PBEsol run on IrRhZnSi (F-43m) finished: bulk modulus = 252 GPa
PET-OMat-S (machine-learned potential) run on CaGdLi2Pb2 (C2/m, No. 12) finished: volume = 25.8 Å³/atom
r2SCAN+D3(BJ) run on Mo3S2Se6W (Cm, No. 8) finished: energy of mixing from Mo3WS8 and Mo3WSe8 in the Imm2 structure = 1.601 meV/atom
PBEsol run on Ir2CuAl4 (R-3m), (10-11) surface, 10.8 Å film finished: work function = 4.28 eV
HISS+SOC run on CaLa2O6Zr (R-3, No. 148), (11-20) face, t_film = 8.9 Å finished: theoretical band gap = 5.31 eV
SevenNet-l3i5 (machine-learned potential) run on La2Pd5Zn2 (P4/mmm, No. 123), neutral La-site vacancy (VLa) (16-fold site), 36-atom supercell, referenced to the pure elements finished: formation energy = 3.26 eV
vdW-DF run on AsPdSr (Cmcm, No. 63) (remark: doubtful) finished: density of states within about 0.4 eV of the Fermi level = 0.592 states/eV per atom
HSE06 run on wurtz-stannite CdCu2S4Si finished: theoretical widest gap near the Fermi level = 2.333 eV, theoretical gap between filled and empty levels = 2.333 eV [experimental value: band gap 2.45 eV (orthorhombic)]